Simulation summary

Bi3ScS6 [#148] by r2SCAN+rVV10 => density ρ 5.51 g cm⁻³, energy above the convex hull of competing phases 61 meV per atom, E_coh 3.84 eV atom⁻¹
NbPd6Cd [#123] by r²SCAN => density ρ 11.25 g cm⁻³, energy above the convex hull of competing phases -54 meV per atom, E_coh 4.45 eV atom⁻¹, DOS at the Fermi level 0.26 per eV per atom
CdZn2S3 [#36] by r2SCAN+rVV10 => density ρ 4.46 g cm⁻³, energy above the convex hull of competing phases 4 meV per atom, E_coh 3.23 eV atom⁻¹
CsPr(CO3)2 [#15] by r2SCAN+rVV10 => density ρ 4.31 g cm⁻³, energy above the convex hull of competing phases 16 meV per atom
tetragonal BaMoO4 by r2SCAN+rVV10 => density ρ 5.00 g cm⁻³, energy above the convex hull of competing phases -92 meV per atom, E_coh 6.06 eV atom⁻¹ [experiment: density 4.975 g/cm³ (scheelite)]
Zr2InC MAX phase, no spin by r²SCAN => density ρ 6.98 g cm⁻³, E_coh 6.18 eV atom⁻¹, DOS at the Fermi level 0.256 per eV per atom [experiment: Zr2InC (P63/mmc): density 7.1 g/cm³ (theoretical density from lattice parameters)]
TbTeI [#59] by rev-vdW-DF2 => density ρ 6.04 g cm⁻³, energy above the convex hull of competing phases 14 meV per atom
X2-Sc2SiO5 by r2SCAN+rVV10 => density ρ 3.54 g cm⁻³, energy above the convex hull of competing phases 16 meV per atom, E_coh 7.04 eV atom⁻¹ [experiment: density 3.49 g/cm³]
RbInMo2O8 [#164] by r²SCAN => density ρ 3.83 g cm⁻³, energy above the convex hull of competing phases 7 meV per atom, E_coh 5.23 eV atom⁻¹
M'-type TmTaO4 by r²SCAN => density ρ 9.67 g cm⁻³, energy above the convex hull of competing phases -68 meV per atom
Pt7Cu [#225] by r²SCAN => density ρ 19.95 g cm⁻³, energy above the convex hull of competing phases -10 meV per atom, E_coh 5.52 eV atom⁻¹, DOS at the Fermi level 1.17 per eV per atom [experiment: density 19.958 g/cm³ (kitagohaite, Ca7Ge type, calculated from X-ray cell)]
AgSbN2 [#122] by r²SCAN => density ρ 6.93 g cm⁻³, energy above the convex hull of competing phases 636 meV per atom, E_coh 3.12 eV atom⁻¹